compound  case  theory  ∫(ρ↑ − ρ↓) dV over the atom's Voronoi cell [electrons]
4H-silicon carbide  magnesium–boron defect pair (Mg_Si–B_C), 4H polytype, charge -2, spin 1/2, on the quasi-cubic site of C and the quasi-cubic site of Si, about C3v symmetry, nucleus: Si with 1 B at 1.89 Å and 3 C at 1.89 to 1.92 Å, 1.89 Å from the atom with the most spin, mean of 3 alike  PBEsol on HSE06 geometries  0.021
baddeleyite-type hafnium dioxide  copper–yttrium defect pair (Cu_i–Y_Hf), charge +1, spin 1/2, about C1 symmetry, nucleus: Cu with 4 O at 1.90 to 1.92 Å and 2 Hf at 2.55 Å, part of the defect and with the most spin  PBEsol on HSE06 geometries  0.506